Calculated properties

Within PW6B95-D3(BJ)//ωB97X-D3(BJ), the formation of PtO(CH3)2(CO)2 and N2 from Pt(CH3)2(CO)2 and N2O by gas-phase O-atom transfer (remark: the same calculation in ωB97M-V missed its lab check on activation energies; a far lower saddle may exist) is found to have a ΔH‡ (298 K, singlet path, vs. separated reactants) of 225.2 kJ/mol.

the reaction Rh(C2H4)2(acac)* → Rh(CH3C(O)CHC(CH2)O)(C2H4)2* + H* on Rh(111) precovered with 11.4 Al per nm² (1.57 nm² cell, acac: acetylacetonate) was studied in optB88-vdW//rev-vdW-DF2 (remark: the same calculation in rev-vdW-DF2 missed its lab check on clean surfaces' barriers; the surface itself rearranges; it may split as it lands; the layer has a lower arrangement that the search missed; the barrier may be far too high, as the path may not begin at the reactant's lowest pose; the search may have missed a lower arrangement of the layer), where its activation energy from the adsorbed reactant equals 2.02 eV.

Within DFT (r2SCAN), a Ga atom (bonded to 4 O; 3.66 Å from the defect) at interstitial H (charge +1; as a hydroxyl; nearest metals Ga at 2.3 Å, Ga at 2.4 Å, Ga at 2.7 Å, Ga at 2.8 Å and In at 2.9 Å) in amorphous In-Ga mixed oxide with a molar In-to-Ga ratio of 1:1 (remark: such values missed their lab check; a learned potential made the glass; the sign means little, as η is near 1) is found to have a ⁷¹Ga C_Q of -16.7 MHz and a ηQ of 0.91.

Within hybrid DFT (HSE06), a H–B defect pair (H_i–B_C) in 3C-silicon carbide [F-43m] (3C polytype, charge +1, spin 1/2, about C2v symmetry, nucleus: Si with 4 C at 1.88 to 1.90 Å, 4.78 Å from the atom with the most spin, mean of 2 alike) (remark: probably depends on the cell's size; the isotropic part lacks core polarization) is found to have a Si-29 contact hyperfine constant of 4.76 MHz and a silicon-29 dipolar hyperfine coupling constant (A∥ − A_iso)/2 of -2.44 MHz.

a Ge(100)-(2×1) slab with one H per dimer atom, after 2.3 HCl molecules per nm² are adsorbed (1.28 nm² cell) was studied in r²SCAN+rVV10 (remark: a rebuilt layer, which a real surface needn't reach), where its ⟨q_Bader⟩, added Cl, CN_Ge = 1 equals -0.56 e and its mean Cl-Ge bond length for added Cl bonded to 1 Ge equals 2.186 Å.

the transition state in the aqueous cleavage of the Ge-Si bond of GeH2F-SiH3 (a cluster model of SiGe) by HF (3 further explicit waters, etchant at 1 mol/L, direct path with no adduct; at this point: Ge-F forms, Ge-Si breaks and 3 H transfers) was studied in ωB97M-V/SMD//B3LYP-D4, where its Wiberg bond order (WBO) of the germanium–silicon bond to the leaving group equals 0.14, its q_IAO(central Ge) equals 1.26 e, its intrinsic atomic orbital (IAO) charge of the departing silicon equals -0.15 e and its WBI of the forming Ge–F bond equals 0.59.

Within RPBE on r²SCAN geometries, Li interstitial migration in Hf (hafnium) [P6_3/mmc] (remark: not checked against measurements; activation energies built on it missed their lab check) is found to have an activation energy for migration in the [001] direction of 0.17 eV and an Em (3D) of 0.63 eV.

A vacancy–Zr defect pair (Va_N–Zr_Al) in wurtzite aluminum nitride [P6_3mc] (charge -2, atom: N with 3 Al at 1.85 to 1.88 Å and 1 Zr at 2.22 Å, 2.2 Å from the defect) was studied in PBEsol ΔSCF on r²SCAN geometries (remark: such values missed their lab check), where its EB(N 1s) − EB(N 1s, perfect crystal) equals -1.30 eV.

near-interface Ga dangling bond (N3 backbonds) + NH2, Si3N4 on polar GaN (0.6 Å into the GaN from interface 1, the Ga face, (0001), of GaN against Si3N4) was studied in hybrid DFT (HSE06) (remark: one site in one model; the site was built around H, so may be tight; a lower structure may be missing; the passivant also bonds to other atoms; its depth differs with its charge; not checked against measurements), where its passivation reaction energy (exothermic negative), exchanging atoms with N2 and H2 gas molecules, Fermi level at mid-gap of GaN equals -2.01 eV and its ΔE_pass for NH3 → 1/2 H2 passivation (exothermic < 0), EF at midgap of GaN equals -0.90 eV.

Within r²SCAN with semicore states, an O atom (bonded to 3 In and 1 Ga at 2.11 to 2.22 Å) in amorphous In-Ga-Zn oxide (In:Ga:Zn = 2:3:1) (defect-free, quenched sample 3) (remark: such values missed their lab check; a learned potential made the glass; the sign means little, as η is near 1) is found to have a ¹⁷O quadrupolar coupling constant C_Q of -2.28 MHz.

gaseous SiCl2(SMe) (name: dichloro(methanethiolato)silicon) was studied in binary-encounter-Bethe (BEB) theory on G0W0 levels//ωB97X-D3(BJ) (remark: not checked against measurements), where its Maxwellian electron-impact ionization rate coefficient at Te = 2 eV equals 5.2e-16 m³/s, its Maxwellian electron-impact ionization rate coefficient at Te = 3 eV equals 4e-15 m³/s, its Maxwellian electron-impact ionization rate coefficient at Te = 5 eV equals 2.6e-14 m³/s and its Maxwellian electron-impact ionization rate coefficient at Te = 10 eV equals 1.3e-13 m³/s.

A Ti–C defect pair (Ti_Zr–C_O) in monoclinic zirconia (charge +4, at a 3-fold site of O, C1 symmetry, atom: the defect's C, with 2 O and 1 Ti as neighbours) was studied in DFT (r2SCAN) (remark: the structure may be metastable in r2SCAN), where its largest wavenumber from the one-atom partial Hessian (rest of the lattice frozen) equals 1185 cm-1, its single-atom vibrational frequency along the axis of intermediate stiffness with all other atoms frozen equals 1085 cm-1 and its single-atom vibrational frequency in the softest direction with all other atoms frozen equals 481 cm-1.

Within hybrid DFT (HSE06), near-interface H interstitial in the o-Hf0.5Zr0.5O2(100)/a-Al2O3 stack (1.4 Å into the orthorhombic Hf0.5Zr0.5O2 from interface 1, bonded to 1 O + 1 Zr at charge +1, bonded to 2 Hf + 1 Zr at charge -2, Fermi level at the VBM of orthorhombic Hf0.5Zr0.5O2, against H2 molecules) (remark: one site in one model; not checked against measurements) is found to have a defect formation energy E_f for q = +1 of -2.98 eV, a defect formation energy E_f for q = -1 of 5.10 eV and a defect formation energy E_f for q = -2 of 11.00 eV.

Within rev-vdW-DF2, the reaction CCHCC* → CCHC* + C* on Si-terminated HfSi(210) (axes b < c < a) is found to have a C–C separation in the transition state of the bond undergoing scission of 2.26 Å, an imaginary frequency of the transition state (magnitude, rigid slab) of 171 cm-1, a net atomic Bader charges summed over the adsorbate in the transition state of -3.90 e and a ZPE difference between transition state and initial state of -0.06 eV.

Within RPBE//r²SCAN+rVV10, the etch step *AsH + HI(g) → I (on 2 Ga) + *AsH-H (HI splitting its H-I bond) on GaAs(100)-(2×2) terminated by As dimers each carrying one H (1.28 nm² cell) (remark: not checked against measurements) is found to have an energy of adsorption before the reaction step (negative if bound) of 0.14 eV and an energy of the product relative to the separated reactants of -0.49 eV.

A vacant B site (Va_B) in BN (boron nitride) [F-43m] (net spin 2 μB at charge +1 and 3 μB at charge 0, in a metastable form at charge +1) was studied in DFT (r2SCAN) (remark: may be a broken-symmetry spin state; one charge would lose its carrier to a band), where its mass-weighted atomic displacement between the relaxed +1 and 0 charge states equals 0.30 amu^½ Å and its largest atom displacement on changing charge state, +1/0 equals 0.03 Å.